Calculated properties

Crystal  Space group  System  Method  Remark  Result
orthorhombic As3 Bi1 Na4 Rb8  Imm2  -  HSEsol  doubtful: it includes the strain energy of another functional's geometry  ΔH_mix relative to Rb2NaBi (P63/mmc) and Rb2NaAs (P63/mmc) 8.640 meV atom⁻¹
hexagonal Co1 In2 Zr6  P-62m  -  BEEF-vdW  -  ΔEf -0.24 eV atom⁻¹
orthorhombic ordered InSe0.5S0.5  Imm2  -  r2SCAN+D3(BJ)  -  average volume per atom 28.1 A^3/atom
Ga7Te10  R32  Pt substituting for Te (site 3 of 5), 1 in 20  r²SCAN  -  a 14.71 Å; cell parameter along the c axis 17.95 Å; mean distance between the dopant and its 2 nearest neighbours 2.374 Å; ΔV_atom/V_atom 0.501 %
(001)-oriented orthorhombic Pd1 Ru5 Zr6 surface  Immm  13.8-Å-thick slab  r2SCAN+rVV10  -  workfunction 4.19 eV
ZnMoN2  P63mc  (11-20) surface, 4.3 Å film  r2SCAN+SOC  -  surface energy γ 1.96 J/m^2
(010)-oriented orthorhombic Co1 Ga2 surface  Fddd  4.3-Å-thick slab  r²SCAN  -  workfunction 4.59 eV
cation-ordered rock-salt Li3NbO4  -  -  HSEsol  -  calculated widest gap in the density of states around EF 5.465 eV; calculated energy of the lowest unoccupied state relative to the highest occupied state 5.465 eV
(001)-oriented monoclinic Ag1 F4 Pd1 surface  P2_1/c  5.6-Å-thick slab  r2SCAN+SOC  -  workfunction 7.15 eV
monoclinic As1 Au1 O3  C2/m  V(O) (q = 0) defect (2-fold site), 30 atoms/cell  HSE06  -  calculated widest gap in the density of states around EF 0.457 eV; calculated energy of the lowest unoccupied state relative to the highest occupied state 0.457 eV
(0001)-oriented rhombohedral Mg4 Pd1 Zn2 surface  R-3m  14.4-Å-thick slab  BEEF-vdW  doubtful: it includes the strain energy of another functional's geometry  surface energy γ 0.75 J/m^2
tetragonal Ga2 Se1 Si1  I-42d  -  r²SCAN  -  hole effective mass mh* harmonically averaged over directions 0.205 m_0; shear modulus (VRH average) 38.25 GPa; isotropic Young's modulus in the Voigt–Reuss–Hill (VRH) scheme 95.83 GPa; second-order elastic constant C11 98.48 GPa; second-order elastic constant C12 49.09 GPa; second-order elastic constant C13 45.60 GPa
(110)-oriented tetragonal Al1 Mn1 Pt2 surface  P4/mmm  8.0-Å-thick slab  r²SCAN  not the ground state  surface energy γ 1.76 J/m^2
tetragonal Co2 Fe5 Ni1  I4/mmm  -  r²SCAN  -  average DOS within approximately ±0.4 eV of the Fermi level 0.582 states/eV per atom; spin polarization near the Fermi level -51.71 %; max. atomic spin moment ms 3.040 Bohr magnetons
CsNa2CuS2  I4/mmm  (100) surface, 9.9 Å film  r²SCAN  -  VBM depth below vacuum 3.63 eV
rhombohedral Ge1 Mn3 Nb2  R-3m  Ge(Nb) (q = 0) defect, 24 atoms/cell  HSEsol  doubtful  total spin magnetic moment of the cell 31.71 Bohr magnetons
rhombohedral F6 Mn1 Ni1  R-3  V(Ni) (q = 0) defect, 32 atoms/cell  DD-RSH-CAM  -  calculated widest gap in the density of states around EF 3.848 eV; calculated energy of the lowest unoccupied state relative to the highest occupied state 0.500 eV; total spin magnetic moment of the cell 16 Bohr magnetons; max. atomic spin moment ms 2.868 Bohr magnetons
Mg6Pd8SbAs  P2/m  -  rMS-RPBEl  doubtful: it includes the strain energy of another functional's geometry  ΔH_mix relative to Mg3Pd4Sb (R-3m) and Mg3Pd4As (R-3m) 1.364 meV atom⁻¹
tetragonal Al6 Y1  P4/nbm  Y(Al) (q = 0) defect (5-fold site), 28-atom supercell, Al-rich conditions  PBEsol  -  defect formation enthalpy ΔHf 0.87 eV
tetragonal Si4 Ta3  I4/mmm  -  r²SCAN  -  average volume per atom 15.2 A^3/atom
rhombohedral Nb1 S2  R3m  two-dimensional crystal, 4L  PBEsol  -  average DOS within approximately ±0.2 eV of the Fermi level 0.664 states/eV per atom
monoclinic As1 P3 S2 Te4  Cm  -  PET-OMAD-S+D3(BJ) (machine-learned potential)  doubtful: it relaxed to a cell whose proportions differ from the given one's by over 8%  average volume per atom 21.6 A^3/atom
(100)-oriented monoclinic Be1 P2 surface  P2_1/c  7.9-Å-thick slab  LDA  -  electron affinity (EA) 4.31 eV
(11-20)-oriented trigonal Cl6 Cs1 Hg1 Tl1 surface  P312  13.7-Å-thick slab  GAM  -  electron affinity (EA) 4.86 eV
Ru2Ir2Co5Pt  C2/m  -  TM  -  magnetization M 0.77 μ_B/atom
Mo1 S2 Se2 W1  -  Cl(S) defect (next to 2 Mo and 1 W) in a sheet, 1 out of 12  r²SCAN  doubtful  workfunction 3.74 eV
(100)-oriented tetragonal Co3 Fe1 surface  I4/mmm  7.0-Å-thick slab  HSE06  -  average DOS within approximately ±0.2 eV of the Fermi level 0.281 states/eV per atom; spin polarization near the Fermi level -27.45 %; max. atomic spin moment ms 3.337 Bohr magnetons
CoAu5Sn2  Pm  -  PBEsol+DMFT  -  maximum dynamically screened moment of a d shell in the paramagnetic state 0.554 Bohr magnetons; instantaneous d-shell moment (maximum over sites) 1.468 Bohr magnetons; mass enhancement factor 1.537
rhombohedral La3 Pt2  R-3  V(La) (q = 0) defect (5-fold site), 30 atoms/cell  PBEsol  doubtful: a label or description may not fit the structure that was computed  average DOS within approximately ±0.4 eV of the Fermi level 0.895 states/eV per atom
trigonal C2 P2 Ti1 V3  P3m1  As(P) defect (next to 3 Ti and 3 V), 1 out of 8  optB88-vdW  -  average DOS within approximately ±0.4 eV of the Fermi level 0.406 states/eV per atom
trigonal ordered Hf0.75Ti0.25As  P3m1  -  r²SCAN  -  average DOS within approximately ±0.4 eV of the Fermi level 0.366 states/eV per atom
Fe3C-type Pt3Si  -  -  AM05  -  average DOS within approximately ±0.4 eV of the Fermi level 0.326 states/eV per atom